Computed values

Crystal	Space group	Method	Isochoric specific heat at 298 K [J/(g K)]
Ba2NF	R-3m	r²SCAN	0.308
MgGeO3	P21/m	r2SCAN+rVV10	0.607
AuBa2N	No. 166	r2SCAN+rVV10	0.197
Rb2CuVS4	Fddd	r2SCAN+rVV10	0.437
gamma-V2CoO6	-	r2SCAN+U	0.633
SrSi7N10	No. 7	r²SCAN	0.594
ScY3S6	No. 11	r²SCAN	0.452
SnZrF6	No. 13	r2SCAN+rVV10	0.529
Zr2FeS4	No. 8	r²SCAN	0.426
CaPdC2O6	No. 148	r²SCAN	0.593
GaZnAgF6	No. 163	r²SCAN	0.538
CaSc2TiO6	R3	r²SCAN	0.697
AgCuCrF6	C2/c	r2SCAN+U	0.563
Bi2FeO7Se2Cl3	No. 11	r2SCAN+U+rVV10	0.363
diopside-type MgCaGe2O6	-	r²SCAN	0.599
BaV2P4O14	No. 2	r2SCAN+U	0.572